Simulation summary

C10H12N8O4 [C2/c] by r2SCAN+rVV10 => per-atom electron population of the occupied N(2p) states 4.0, normalized first moment of the occupied N 2p projected density of states about the VBM -4.92 eV
RbAg3GeS4 [P21/m] by r2SCAN+rVV10 => per-atom electron population of the occupied Ge(4p) states 2.2, per-atom electron population of the occupied S(3p) states 4.8, normalized first moment of the occupied S 3p projected density of states about the VBM -2.86 eV
triclinic Cs4PaO5 [P-1, no. 2] by DFT (r2SCAN) => per-atom electron population of the occupied Cs(5p) states 5.9, normalized first moment of the occupied Cs 5p projected density of states about the VBM -7.83 eV, per-atom electron population of the occupied Pa(6d) states 1.7, normalized first moment of the occupied Pa 6d projected density of states about the VBM -2.28 eV, per-atom electron population of the occupied Pa(5f) states 1.6, normalized first moment of the occupied Pa 5f projected density of states about the VBM -1.24 eV
hexagonal Zr3Ni4Ge2 [P-62m, no. 189] by DFT (r2SCAN) => per-atom electron population of the occupied Ge(4p) states 3.2, DOS-weighted average of E − EF over occupied Ge 4p states -3.21 eV
cubic FeTe2 [Pa-3, no. 205] by DFT (r2SCAN) => per-atom electron population of the occupied Fe(3d) states 6.6, DOS-weighted average of E − EF over occupied Fe 3d states -3.11 eV, per-atom electron population of the occupied Te(5s) states 1.9, DOS-weighted average of E − EF over occupied Te 5s states -11.81 eV, per-atom electron population of the occupied Te(5p) states 4.4, DOS-weighted average of E − EF over occupied Te 5p states -3.53 eV
InSn2Bi [R3m] by r2SCAN+rVV10 => per-atom electron population of the occupied In(5s) states 1.3, DOS-weighted average of E − EF over occupied In 5s states -5.22 eV, per-atom electron population of the occupied In(5p) states 1.8, DOS-weighted average of E − EF over occupied In 5p states -3.76 eV, per-atom electron population of the occupied Sn(5s) states 1.6, DOS-weighted average of E − EF over occupied Sn 5s states -6.82 eV
monoclinic Pd5B [Cm, no. 8] by DFT (r2SCAN) => per-atom electron population of the occupied Pd(4d) states 9.2, DOS-weighted average of E − EF over occupied Pd 4d states -2.78 eV, per-atom electron population of the occupied B(2p) states 2.2, DOS-weighted average of E − EF over occupied B 2p states -4.96 eV
hexagonal Ca6MnN5 [P63/mcm, no. 193] by DFT (r2SCAN) => per-atom electron population of the occupied Mn(3d) states 5.4, normalized first moment of the occupied Mn 3d projected density of states about the VBM -2.46 eV, per-atom electron population of the occupied N(2p) states 4.7, normalized first moment of the occupied N 2p projected density of states about the VBM -2.12 eV
rhombohedral Ti4SnS8 [R-3m, no. 166] by DFT (r2SCAN) => per-atom electron population of the occupied Ti(3d) states 2.7, DOS-weighted average of E − EF over occupied Ti 3d states -3.49 eV, per-atom electron population of the occupied Sn(5s) states 1.8, DOS-weighted average of E − EF over occupied Sn 5s states -6.30 eV, per-atom electron population of the occupied Sn(5p) states 1.5, per-atom electron population of the occupied S(3p) states 4.6
monoclinic KAg3Se2 [C2/m, no. 12] by DFT (r2SCAN) => per-atom electron population of the occupied K(3p) states 6.0, normalized first moment of the occupied K 3p projected density of states about the VBM -14.21 eV, per-atom electron population of the occupied Ag(4d) states 9.8, normalized first moment of the occupied Ag 4d projected density of states about the VBM -4.02 eV, per-atom electron population of the occupied Se(4p) states 5.0, normalized first moment of the occupied Se 4p projected density of states about the VBM -2.57 eV
Ca3C3Se [Cmmm] by DFT (r2SCAN) => per-atom electron population of the occupied C(2p) states 3.6, per-atom electron population of the occupied Se(4p) states 5.4, normalized first moment of the occupied Se 4p projected density of states about the VBM -2.99 eV
monoclinic AgAl(SO4)2 [C2/m, no. 12] by DFT (r2SCAN) => per-atom electron population of the occupied Ag(4d) states 10, normalized first moment of the occupied Ag 4d projected density of states about the VBM -0.80 eV, per-atom electron population of the occupied Al(3p) states 0.8, normalized first moment of the occupied Al 3p projected density of states about the VBM -8.14 eV, per-atom electron population of the occupied S(3p) states 1.2, normalized first moment of the occupied S 3p projected density of states about the VBM -7.53 eV